1. LaIn3, (111) thin film, ~8 Å thick: rev-vdW-DF2 density of states N(E) averaged over approximately EF ± 0.2 eV 0.855 states/eV per atom